Computed values

| crystal | space group | system | method | remark | result |
|---|---|---|---|---|---|
| a-TiSi₂O₆ | - | one Ne atom | r2SCAN on r2SCAN+rVV10 geometries | not checked against measurements; a learned potential made the glass; in some cells counted from a lower form of the glass | barrier to diffusion (highest point of the easiest path through the glass, relative to the lowest site, median over 5 cells) 0.53 eV |
| a-InGaO (In:Ga = 3:1) | - | O atom (bonded to 3 In and 1 Ga; to 2 In and 1 Ga without the defect; 3.86 Å from the defect) at interstitial H (charge -1; as a hydroxyl; nearest metals In at 2.6 Å, In at 2.6 Å, In at 2.7 Å, In at 2.7 Å and In at 3.1 Å) | HSE06 on r2SCAN geometries | such values missed their lab check; a learned potential made the glass; metals trap two of the electrons, and in HSE06 such forms are almost never as stable as charge +1; includes a lasting rearrangement of the glass | quadrupole coupling C_Q of ¹⁷O 3.77 MHz |
| the gas-phase reaction LaCp2Et → LaCp2 + Et | - | - | ωB97M-V//PBE0-D3(BJ) | not checked against measurements | Gibbs energy of reaction at 700 K and 1 bar 140 kJ/mol |
| clean (110) GaP | - | reaction GaCl3(g) → GaCl2* + Cl* (dissociative adsorption; GaCl2 goes to the P atom and Cl to the Ga atom) at two bonded surface atoms (bare Ga and bare P), 1.25 nm² supercell | r2SCAN+rVV10 | charges from the smooth valence density | Bader charge of the reacting P atom at the transition state -0.82 e; Bader charge of the reacting Cl atom at the transition state -0.62 e |
| bare monoclinic HfO2(-111) | - | surface O atom (bonded to 2 Hf, and to Si of the adsorbate; 0.1 Å above the adsorbate-free surface's top heavy atom) beside reacted SiMeCl3 (split into CH3Cl2Si (on Hf and O) and Cl (on Hf)), coverage 0.76 per nm² | r2SCAN on r2SCAN+rVV10 geometries | other products may be lower | Bader charge of O (ground state) -1.51 e; Bader charge of O (with the core hole, counting its charge) -0.89 e |
| zinc-blende GaAs | F-43m | C on As's site next to Ga on As's site, charge 0, spin 1/2, about Cs symmetry, nucleus: Ga with 4 As at 2.45 to 2.48 Å, 6.04 Å from the atom with the most spin, mean of 2 alike | PBEsol on HSE06 geometries | probably depends on the cell's size | net spin on the atom (in its Voronoi cell) 0.012 electrons |
| unsaturated bond on a Si atom bonded to three C atoms, close to the interface of SiO₂ on 4H-SiC(112̄0) | - | 0.8 Å into the 4H-SiC from interface 1, total charge 0, reaction: Si-H + H2O → Si-OH + H2 | r2SCAN+rVV10 | one path at one site in one model; the reactants have a lower arrangement; the products have a lower arrangement; not checked against measurements | reaction energy (final less initial state) 1.20 eV |
| perovskite polymorph of GdScO₃ | - | single-domain (111) film, -2% epitaxial strain, P21/c phase, pseudocubic setting a ≤ b ≤ c, T = 0 K, fixed strain | DFT (PBEsol) | not checked against measurements | permittivity between fields of ±1 MV/cm (normal to the film) 26.0; polarization induced by 1 MV/cm (normal to the film) 2.22 μC/cm²; energy density stored at 1 MV/cm (normal to the film) 1.11 J/cm³ |
| hydroxylated hexagonal La₂O₃(0001) surface with 10.0 OH/nm² | - | band of the La-O stretch of OH bonded to two La and Mo (mixed with the antisymmetric La-O stretch of O bonded to three La and Mo; one mode per cell) at the reacting site after the step O-H* + MoO2Cl2 → O-MoO2Cl* + HCl, cell area 1.2 nm² | r2SCAN+rVV10 | not checked against measurements; one of several forms of this termination; the product may have lower forms | infrared intensity (per cell, field normal to the surface) 11 km/mol |
| cleavage of adsorbed N₂H₄ into 2 surface-bound NH₂ fragments on the (101̄5) surface of ruthenium already carrying 1.8 acetylacetonate groups per square nanometer | - | 1.69 nm² cell, acac: acetylacetonate | harmonic transition-state theory on optB88-vdW//rev-vdW-DF2 | the same calculation in rev-vdW-DF2 missed its lab check on clean surfaces' barriers; any barrier to entering the layer is left out | log10 of the reaction probability per collision from the gas (300 °C, if the layer doesn't block it) 0.0 |
| Mo(NH₃)P(PF₃)₂* → MoP(PF₃)₂* + NH₃* on the Mo/N-terminated β-Mo₂N(001) surface | - | - | harmonic transition-state theory on rev-vdW-DF2 | this method missed its lab check on barriers; the program warned about an electronic state | log10 of the backward rate constant in s⁻¹ (300 °C, per site at unit coverages) 5.7 |
| Se/Se-interfaced GaSe-type In₂SeTe bilayer, atomic planes Te-In-In-Se-Se-In-In-Te from the bottom, sliding AbbA BccB to AbbA CaaC | - | anion positions in capital letters, lowest atomic plane first | DFT-LDA | not checked against measurements | 2D elastic constant C11 of one layer 52.5 N/m; 2D elastic constant C12 of one layer 14.0 N/m |
| zinc blende ZnS | #216 | silver incorporated on the zinc sublattice neighboring a missing zinc atom, most stable configuration of each charge state | HSEsol | not checked against measurements | lowest principal value of the elastic dipole (positive if it expands the crystal) (charge -1, Fermi level at the valence band top) -5.3 eV; middle principal value of the elastic dipole (positive if it expands the crystal) (charge -1, Fermi level at the valence band top) 3.3 eV; highest principal value of the elastic dipole (positive if it expands the crystal) (charge -1, Fermi level at the valence band top) 4.2 eV |
| SiH₂I₂(ads) → SiHI₂(ads) + H(ads) over Cl-precovered (7.2 per nm²) Ru/Si-terminated RuSi(110) of the CsCl type | - | surface cell area 0.97 nm² | rev-vdW-DF2 | this method missed its lab check on clean surfaces' barriers; the layer rearranges into a higher form than its reference, and a lower one may exist; the surface itself rearranges | reverse activation barrier from the separately adsorbed products 0.88 eV |
| hexagonal boron nitride | - | carbon incorporated on the nitrogen sublattice neighboring a hydrogen interstitial defect, at the measured lattice, charge -1, spin 1/2, about C3v symmetry, nucleus: N with 3 B at 1.43 to 1.48 Å, 2.3 Å from the atom with the most spin, mean of 3 alike | DD-PBE0 on HSE06 geometries | this charge is never the stable one | isotropic ¹⁴N hyperfine coupling a 3.69 MHz; axial ¹⁴N hyperfine coupling b (A∥ = a + 2b) 0.91 MHz; quadrupole coupling eQVzz/h of ¹⁴N -0.40 MHz; net spin on the atom (in its Voronoi cell) 0.018 electrons |
| β-gallium sesquioxide | - | calcium incorporated on the gallium sublattice neighboring nitrogen incorporated on the oxygen sublattice, charge +3, spin 1/2, on the O site with 3 Ga at a mean 1.91 Å and the Ga site with 6 O at a mean 2.00 Å, about C1 symmetry, nucleus: N with 2 O at 1.33 to 1.36 Å and 1 Ga at 2.24 Å, part of the defect and with the most spin | hybrid DFT (HSE06) | - | isotropic ¹⁴N hyperfine coupling a 43.0 MHz; axial ¹⁴N hyperfine coupling b (A∥ = a + 2b) 38.7 MHz; quadrupole coupling eQVzz/h of ¹⁴N 4.50 MHz; field-gradient asymmetry η 0.38; net spin on the atom (in its Voronoi cell) 0.641 electrons; net s spin on the atom (in its PAW sphere) 0.023 electrons |
| reaction Al(N(CH3)2)2I* → Al(N(CH3)2)I* + N(CH3)2* on Al/Cu-terminated η2-CuAl(001) (axes b < c < a) | - | - | optB88-vdW//rev-vdW-DF2 | the same calculation in rev-vdW-DF2 missed its lab check; the barrier may be too low, as DFT didn't follow the whole path | activation barrier from the adsorbed reactant 1.14 eV; energy of the transition state relative to the gas-phase reactant -2.30 eV |
| clean (0001) surface of α-quartz SiO₂, reconstructed into siloxane bridges | - | C atom (in C9H24HfN3; bonded to 2 H, N and C; one of 3 alike) of the adsorbed product of the step Hf(NEtMe)4 → Hf(NEtMe)3* + NEtMe*, surface concentration Γ = 0.70 nm⁻² | PBEsol ΔSCF on r2SCAN+rVV10 geometries | its lab check passed, but had no case like this; the product may have lower forms | core-level C 1s binding energy (from the vacuum level of the adsorbate-free surface, calibrated to one measured line) 290.93 eV |
| amorphous Ga-Zn oxide (Ga:Zn = 1:5) | - | Zn atom (bonded to 4 O; 3.66 Å from the defect) at an O vacancy holding two H (charge +2; as one H on metal and a hydroxyl; the missing O was bonded to 4 Zn; nearest metals Zn at 1.9 Å, Zn at 2.0 Å, Zn at 2.4 Å, Zn at 2.7 Å and Zn at 3.5 Å) | DFT (r2SCAN) | such values missed their lab check; a learned potential made the glass; the sign means little, as η is near 1 | quadrupole coupling C_Q of ⁶⁷Zn 26.0 MHz; field-gradient asymmetry η 0.97 |
| titanium monosilicide | #62 | one Br atom captured by the Ti monovacancy, Br coordinated by 4 Si and 4 Ti, host Si displaced from the lattice sites | DFT (r2SCAN) | not checked against measurements; the lowest interstitial has a host atom off its site, which may take a high barrier to reach; in the undisturbed crystal it would dissolve less, bind to vacancies more strongly and perhaps move faster; the small cell strains the interstitial, raising its energy | binding energy of interstitial Br to the vacancy (positive if they attract, without zero-point energy) 4.67 eV; binding energy of interstitial Br to the vacancy (positive if they attract, with zero-point energy) 4.67 eV |
| amorphous Al₂O₃ surface at a coverage of 7.2 OH per nm² | - | surface O atom (bonded to 2 Al; accepting an H bond from N; 1.0 Å below the adsorbate-free surface's top heavy atom) beside reacted Ta(NtBu)(NEt2)3 (turned into C16H41N4Ta (with H2 from the slab, on O)), surface concentration Γ = 0.45 nm⁻² | HSE06 ΔSCF on r2SCAN+rVV10 geometries | its lab check passed, but had no case like this; one small patch, and a learned potential made the glass; the surface is metastable, as it has a lower form; other products may be lower | core-level O 1s binding energy (from the vacuum level of the adsorbate-free surface, calibrated to one measured line) 534.39 eV; core-level O 1s binding-energy shift (relative to the substrate's own line) -1.60 eV |
| isolated fluorine atom on freestanding graphene with a one-ring, six-atom nanopore whose 6 rim carbons are replaced by oxygen | - | transition-state structure for through-plane transport | r2SCAN+rVV10 | an electronic state is unsure; the spin state depends on the k-mesh | net spin moment 0.19 μB |
| molybdenum mononitride | #62 | one C atom captured by the Mo monovacancy, C coordination: 1 N, host N off-site | DFT (r2SCAN) | - | Bader charge of C -0.30 e; Bader volume of C 7.6 Å³ |
| β-Si₃N₄(0001) surface with 6.0 NH₂ and 6.0 NH groups per nm² | - | Ta atom (in a molecule with no bond to the surface; bonded to 4 N) of intact adsorbed Ta(NtBu)(NEt2)3, surface concentration Γ = 0.67 nm⁻² | PBEsol ΔSCF on r2SCAN+rVV10 geometries | its lab check passed, but had no case like this; its calibration, in a metal, may not carry over; less sure for a transition metal in a compound | core-level Ta 4f7/2 binding energy (from the vacuum level of the adsorbate-free surface, calibrated to one measured line) 27.85 eV |